Simulation summary

[DFT (PBEsol)] Y2Ru3Co [R-3m], point defect Ru(Co)^0, 24-atom supercell: density of states N(E) averaged over approximately EF ± 0.4 eV = 1.154 states/eV per atom, degree of spin polarisation around EF = -13.81 %, cell spin magnetic moment = 2.433 Bohr magnetons, maximum spin magnetic moment on a single atom = 0.771 Bohr magnetons